We ran ωB97M-V//ωB97X-D3(BJ) on the gas-phase dissociation InMe(NiPr2) → In(NiPr2) + CH3 (remark: not checked against measurements) and found that its bond dissociation energy D_0 is 0.77 eV.
When vacant O site near the boundary between non-crystalline ZrO2 and non-crystalline SiO2 (a-ZrO2 side, 2.7 Å from interface 1, site with 3 Zr nearest neighbors) is calculated with HSE06 (remark: one site in one model; includes a wider rearrangement of the stack; not converged with the cell's size; a lower structure may be missing; this method missed its lab check), the Hubbard U of the defect level, U_eff, with q = +1 as the middle charge state is 0.24 eV.
When Ni_6 cluster on the clean α-Al2O3(0001) surface (lowest-energy isomer identified, without surface reaction) is calculated with rev-vdW-DF2 (remark: the same calculation in r2SCAN+rVV10 missed its lab check; the program warned about an electronic state; the flat form isn't level), the per-atom atomization energy of the supported cluster, to free atoms and the bare surface is 3.39 eV.
We ran PBEsol ΔSCF on r2SCAN+rVV10 geometries on a surface Ti atom (bonded to 8 Si, and to Cl of the adsorbate; 0.1 Å above the adsorbate-free surface's top heavy atom) beside intact adsorbed HfCl4 on clean C54-TiSi2(001) (adsorbed at a surface density of 0.64 × 10¹⁴ per cm²) (remark: its lab check passed, but had no case like this; the thin slab distorts; the surface is metastable, as it has a lower form; partly dissociated, with a bond stretched by over 18%; its calibration, in a metal, may not carry over) and found that its Ti 2p3/2 BE (vs. E_F, one-point calibration to experiment) is 454.06 eV.
We ran PBEsol (partly with r2SCAN force constants) + T-matrix and Boltzmann transport on a Zn_{Al} center in AlAs (-1 charge state, excluding phonon scattering by free carriers) (remark: the same calculation in r2SCAN missed its lab check on dopants that give free carriers; the defect's scattering is probably a little low) and found that its number density of defects degrading the 300 K lattice thermal conductivity by 10% is 1.1e+19 per cm³ and its number density of defects degrading the 300 K lattice thermal conductivity by 50% is 1.8e+20 per cm³.
When an O atom (neighbours In at 2.02 Å (which has 6 O), In at 2.15 Å (7 O), In at 2.16 Å (5 O), In at 2.30 Å (4 O); 3.28 Å from the defect) at an O vacancy holding one H (charge -1; as H on metal; the missing O was bonded to 3 In and 1 Ga; nearest metals In at 2.0 Å, Ga at 2.1 Å, In at 2.2 Å, In at 2.4 Å and Ga at 3.2 Å) in amorphous indium gallium oxide with an atomic In:Ga ratio of 1:1 is calculated with LAK ΔSCF on r2SCAN geometries (remark: not checked against measurements; a learned potential made the glass; it may ionize in a larger cell; metals trap two of the electrons, and in HSE06 such forms are almost never as stable as charge +1; without the cell's charged background, about 0.2 eV higher per unit of positive charge), the O 1s core-level binding energy shift relative to the O average in the defect-free film is -0.81 eV.
When the metal atom (of those within 4 Å) whose 1s level changes most at an O vacancy (charge +2) in amorphous InGaZnO4 (a-InGaZnO4) is calculated with r2SCAN ΔSCF (remark: not checked against measurements; a learned potential made the glass; some sites include a lasting rearrangement of the glass), the Ga 2p binding energy shift scatter (1σ, 11 sites where the selected atom is Ga) is 0.39 eV, the In 3d binding energy shift scatter (1σ, 21 sites where the selected atom is In) is 0.24 eV and the Zn 2p binding energy shift scatter (1σ, 32 sites where the selected atom is Zn) is 0.45 eV.
We ran B2GP-PLYP-D3(BJ)//ωB97X-D3(BJ) on gaseous Si(nPr)Cl (name: chloro(propyl)silicon) (remark: not checked against measurements) and found that its vertical ionization potential is 8.56 eV, its first adiabatic ionization energy is 8.10 eV, its vertical electron affinity is 0.62 eV and its VDE (anion) is 1.05 eV.
When the fourth intermediate in the aqueous oxidation of the Si-H bond of Si(NH2)3-H (a cluster model of hydrogen-rich nitride or polysilazane) by H2O2 (3 further explicit waters, etchant at 1 mol/L, multistep oxidation; at this point: adduct) is calculated with ωB97M-V/SMD//B3LYP-D4, the WBI(Si–H_leaving) is 0.76, the intrinsic atomic orbital partial charge on the central silicon atom is 1.50 e and the IAO-derived partial atomic charge on the H being displaced is -0.28 e.
We ran RPBE//rev-vdW-DF2 on the conversion of adsorbed NH3 and adsorbed iodine into adsorbed NH2 and adsorbed HI on Mo(110) (remark: not checked against measurements) and found that its ΔE_r (each adsorbed species calculated separately) is 1.72 eV.
We ran optB88-vdW//rev-vdW-DF2 on the reaction Ru(hfac)* + O* → Ru* + CF3C(O)2CHC(CF3)O* on Ru(0001) (hfac: hexafluoroacetylacetonate) (remark: the same calculation in rev-vdW-DF2 missed its lab check; the saddle is only one stage's, and another may be higher; a lower path, on which other bonds change too, may exist; the barrier may be far too high, as the path may not begin at the reactant's lowest pose; DFT didn't follow the whole path) and found that its energy barrier measured from the isolated adsorbed reactants is 2.21 eV.
We ran r2SCAN+rVV10 on the band of the torsion of OH2 bonded to Al (mixed with the Al-O stretch of OH bonded to Al; bend of OH bonded to Al; one mode per cell) on (3 OH + H2O)/AlN(0001) with one adsorbate atop every surface Al (slab model with a cell area of 1.0 nm²) (remark: the slab has an unscreened polarization field; noisy force constants) and found that its harmonic frequency ω is 759 1/cm.
When Al–Cl scission in adsorbed Al(CH3CH(CH2)CH3)2Cl yielding surface-bound Al(CH3CH(CH2)CH3)2 and Cl fragments on Al/Ir-terminated IrAl(110) is calculated with r2SCAN+rVV10//rev-vdW-DF2 (remark: this method puts whole depositions too far uphill; an adsorbate has partly split), the ΔE_r (each adsorbed species calculated separately) is 0.14 eV.
We ran r2SCAN-D4//ωB97X-D3(BJ) (ωB97X-V for some structures) on the vapor-phase reaction between Ni(dmap)2 and a free H atom that yields Ni(CH3N(CH2)CH2CH(CH3)O)(dmap) and H2 (dmap: 1-dimethylamino-2-propoxide) (remark: the same calculation in ωB97M-V missed its lab check on transition metals' reaction enthalpies; spin-contaminated) and found that its 298 K reaction enthalpy is -95.4 kJ mol⁻¹.
We ran transition-state theory on rev-vdW-DF2//r2SCAN+rVV10 on pyrrole adsorbed on non-crystalline HfO2 with 6.7 surface OH groups per square nanometer (1.19 nm² periodic slab model) (remark: not checked against measurements; one patch of a glass that a learned potential made) and found that its Arrhenius activation energy for molecular desorption (250 °C) is 0.59 eV, its log10 of the molecular desorption rate constant in s⁻¹ at 150 °C is 9.6, its log10 of the molecular desorption rate constant in s⁻¹ at 250 °C is 11.0, its log10 of the molecular desorption rate constant in s⁻¹ at 350 °C is 11.9 and its log10 of the molecular desorption rate constant in s⁻¹ at 450 °C is 12.5.
When transition state 3 in the aqueous-phase Si–C scission of the SiCN model cluster Si(NH2)3-CH2SiH3 by HF (3 further explicit waters, etchant at 1 mol/L, associative path; at this point: Si-C breaks and H transfer) is calculated with ωB97M-V/SMD//B3LYP-D4, the WBI(Si–C_leaving) is 0.15, the intrinsic atomic orbital partial charge on the central silicon atom is 1.81 e and the IAO-derived partial atomic charge on the C being displaced is -1.21 e.